Computed values

crystal & space group & functional & result \\
\hline
tetragonal NaZnSb & P4/nmm & r2SCAN & plasma frequency 1.23 eV; rms Fermi velocity 3.98 ×10⁵ m/s; resistivity times mean free path 150 ×10⁻¹⁶ Ω m²; lowest plasma frequency 0.38 eV; highest plasma frequency 1.48 eV; resistivity times mean free path along best axis 108 ×10⁻¹⁶ Ω m² \\
tetragonal Ca2Ir4GeAs3 & P-4m2 & r2SCAN & plasma frequency 3.68 eV; rms Fermi velocity 5.57 ×10⁵ m/s; resistivity times mean free path 21.0 ×10⁻¹⁶ Ω m²; lowest plasma frequency 2.03 eV; highest plasma frequency 4.27 eV; resistivity times mean free path along best axis 15.5 ×10⁻¹⁶ Ω m² \\
tetragonal Ta5Nb2 & I4/mmm & r2SCAN & plasma frequency 7.83 eV; rms Fermi velocity 5.75 ×10⁵ m/s; resistivity times mean free path 4.84 ×10⁻¹⁶ Ω m²; lowest plasma frequency 7.04 eV; highest plasma frequency 8.20 eV; resistivity times mean free path along best axis 4.33 ×10⁻¹⁶ Ω m² \\
rhombohedral La2PtS & R-3m & r²SCAN+rVV10 & plasma frequency 2.62 eV; rms Fermi velocity 3.62 ×10⁵ m/s; resistivity times mean free path 28.2 ×10⁻¹⁶ Ω m²; lowest plasma frequency 1.89 eV; highest plasma frequency 2.91 eV; resistivity times mean free path along best axis 23.1 ×10⁻¹⁶ Ω m² \\
tetragonal Ti2V2Co & I4/mmm & r2SCAN & plasma frequency 3.99 eV; rms Fermi velocity 2.80 ×10⁵ m/s; resistivity times mean free path 9.18 ×10⁻¹⁶ Ω m²; lowest plasma frequency 1.88 eV; highest plasma frequency 4.70 eV; resistivity times mean free path along best axis 6.61 ×10⁻¹⁶ Ω m² \\
orthorhombic Hf4Mn3Cu & Pmmm & r2SCAN & plasma frequency 4.17 eV; rms Fermi velocity 3.34 ×10⁵ m/s; resistivity times mean free path 10.7 ×10⁻¹⁶ Ω m²; lowest plasma frequency 3.29 eV; highest plasma frequency 5.26 eV; resistivity times mean free path along best axis 6.69 ×10⁻¹⁶ Ω m² \\
orthorhombic TaW2 & Fmmm & r2SCAN & plasma frequency 6.92 eV; rms Fermi velocity 8.57 ×10⁵ m/s; resistivity times mean free path 9.40 ×10⁻¹⁶ Ω m²; lowest plasma frequency 6.58 eV; highest plasma frequency 7.18 eV; resistivity times mean free path along best axis 8.67 ×10⁻¹⁶ Ω m² \\
rhombohedral Pd2Te3 & R-3c & r²SCAN+rVV10 & plasma frequency 3.84 eV; rms Fermi velocity 5.36 ×10⁵ m/s; resistivity times mean free path 19.1 ×10⁻¹⁶ Ω m²; lowest plasma frequency 3.70 eV; highest plasma frequency 4.10 eV; resistivity times mean free path along best axis 18.2 ×10⁻¹⁶ Ω m² \\
orthorhombic VCrP & Ima2 & r2SCAN & plasma frequency 1.68 eV; rms Fermi velocity 1.59 ×10⁵ m/s; resistivity times mean free path 30.5 ×10⁻¹⁶ Ω m²; lowest plasma frequency 1.44 eV; highest plasma frequency 1.89 eV; resistivity times mean free path along best axis 23.9 ×10⁻¹⁶ Ω m² \\
tetragonal NiPtSi2 & P4mm & r2SCAN & plasma frequency 4.74 eV; rms Fermi velocity 6.74 ×10⁵ m/s; resistivity times mean free path 17.7 ×10⁻¹⁶ Ω m²; lowest plasma frequency 4.51 eV; highest plasma frequency 5.16 eV; resistivity times mean free path along best axis 14.1 ×10⁻¹⁶ Ω m² \\
rhombohedral Mg7Ag12Ga & R3m & r2SCAN & plasma frequency 6.91 eV; rms Fermi velocity 11.1 ×10⁵ m/s; resistivity times mean free path 11.8 ×10⁻¹⁶ Ω m²; lowest plasma frequency 5.93 eV; highest plasma frequency 7.35 eV; resistivity times mean free path along best axis 10.5 ×10⁻¹⁶ Ω m² \\
monoclinic Hf4CS5 & C2/m & r2SCAN & plasma frequency 3.30 eV; rms Fermi velocity 5.17 ×10⁵ m/s; resistivity times mean free path 25.2 ×10⁻¹⁶ Ω m²; lowest plasma frequency 2.11 eV; highest plasma frequency 4.39 eV; resistivity times mean free path along best axis 15.7 ×10⁻¹⁶ Ω m² \\
monoclinic Ba3In2 & C2/c & r2SCAN & plasma frequency 1.51 eV; rms Fermi velocity 2.36 ×10⁵ m/s; resistivity times mean free path 55.0 ×10⁻¹⁶ Ω m²; lowest plasma frequency 1.30 eV; highest plasma frequency 1.67 eV; resistivity times mean free path along best axis 46.4 ×10⁻¹⁶ Ω m² \\
Sr3Au2Al7 & R-3m & r2SCAN & plasma frequency 4.48 eV; rms Fermi velocity 6.30 ×10⁵ m/s; resistivity times mean free path 16.6 ×10⁻¹⁶ Ω m²; lowest plasma frequency 3.69 eV; highest plasma frequency 4.83 eV; resistivity times mean free path along best axis 14.8 ×10⁻¹⁶ Ω m² \\
tetragonal Y5Cu2Al & I4/mcm & r2SCAN & plasma frequency 2.35 eV; rms Fermi velocity 2.12 ×10⁵ m/s; resistivity times mean free path 20.2 ×10⁻¹⁶ Ω m²; lowest plasma frequency 2.26 eV; highest plasma frequency 2.39 eV; resistivity times mean free path along best axis 19.5 ×10⁻¹⁶ Ω m² \\
rhombohedral InSnTe2 & R-3m & r²SCAN+rVV10 & plasma frequency 4.70 eV; rms Fermi velocity 7.94 ×10⁵ m/s; resistivity times mean free path 19.0 ×10⁻¹⁶ Ω m²; lowest plasma frequency 4.59 eV; highest plasma frequency 4.91 eV; resistivity times mean free path along best axis 17.5 ×10⁻¹⁶ Ω m² \\
monoclinic La2Ni2Zn & C2/c & r2SCAN & plasma frequency 2.66 eV; rms Fermi velocity 2.91 ×10⁵ m/s; resistivity times mean free path 21.6 ×10⁻¹⁶ Ω m²; lowest plasma frequency 2.28 eV; highest plasma frequency 3.02 eV; resistivity times mean free path along best axis 16.8 ×10⁻¹⁶ Ω m² \\
orthorhombic Sc6AgIn5 & Cmmm & r2SCAN & plasma frequency 3.02 eV; rms Fermi velocity 3.68 ×10⁵ m/s; resistivity times mean free path 22.6 ×10⁻¹⁶ Ω m²; lowest plasma frequency 2.57 eV; highest plasma frequency 3.32 eV; resistivity times mean free path along best axis 20.3 ×10⁻¹⁶ Ω m² \\
hexagonal Sc3CoIr2Sn3 & P-62m & r2SCAN & plasma frequency 2.78 eV; rms Fermi velocity 4.04 ×10⁵ m/s; resistivity times mean free path 28.2 ×10⁻¹⁶ Ω m²; lowest plasma frequency 2.13 eV; highest plasma frequency 3.76 eV; resistivity times mean free path along best axis 18.7 ×10⁻¹⁶ Ω m² \\
bcc Mg & - & r2SCAN & plasma frequency 8.24 eV; rms Fermi velocity 12.3 ×10⁵ m/s; resistivity times mean free path 9.22 ×10⁻¹⁶ Ω m² \\
Zr6RuSn2 & P-62m & r2SCAN & plasma frequency 3.64 eV; rms Fermi velocity 3.12 ×10⁵ m/s; resistivity times mean free path 12.8 ×10⁻¹⁶ Ω m²; lowest plasma frequency 2.29 eV; highest plasma frequency 5.41 eV; resistivity times mean free path along best axis 6.38 ×10⁻¹⁶ Ω m² \\
monoclinic Ba2AuAl2 & C2/c & r2SCAN & plasma frequency 2.22 eV; rms Fermi velocity 3.13 ×10⁵ m/s; resistivity times mean free path 34.0 ×10⁻¹⁶ Ω m²; lowest plasma frequency 1.65 eV; highest plasma frequency 2.85 eV; resistivity times mean free path along best axis 22.0 ×10⁻¹⁶ Ω m² \\
Ti5Nb & Cmmm & r2SCAN & plasma frequency 2.70 eV; rms Fermi velocity 1.94 ×10⁵ m/s; resistivity times mean free path 14.7 ×10⁻¹⁶ Ω m²; lowest plasma frequency 2.41 eV; highest plasma frequency 3.16 eV; resistivity times mean free path along best axis 11.1 ×10⁻¹⁶ Ω m² \\
tetragonal EuGaAl3 & I4mm & r2SCAN & plasma frequency 3.63 eV; rms Fermi velocity 5.79 ×10⁵ m/s; resistivity times mean free path 23.5 ×10⁻¹⁶ Ω m²; lowest plasma frequency 2.83 eV; highest plasma frequency 3.97 eV; resistivity times mean free path along best axis 20.8 ×10⁻¹⁶ Ω m² \\